Simulation summary

DFT-r2SCAN run on diffusion of the pair of substitutional W and a vacancy on Cu sites along the (211) twin boundary in θ-CuAl2 (remark: not checked against measurements; the defect's lowest form includes an antisite, and might come apart) finished: defect segregation energy with respect to bulk CuAl₂ (negative = bound) = -1.05 eV